Computed values

a bilayer of H-WSTe (Te-W-S from the bottom) on MoSe2 in AbA AbA stacking, sites lettered from the bottom, anions in capitals, strained to a common lattice
functional: HSE06-D3(BJ) on r2SCAN+rVV10 geometries
remark: not checked against measurements
ΔV (top vacuum − bottom vacuum): -1446.1 mV

180°-twisted heterobilayer of SnSe$_2$ atop HfSe$_2$ with the stacking sequence AbC AcB, stacking sequence read from the bottom up, capital letters denote anions, lattice-matched by strain
functional: HSE06-D3(BJ) on r2SCAN+rVV10 geometries
remark: not checked against measurements
ΔV (top vacuum − bottom vacuum): 15.2 mV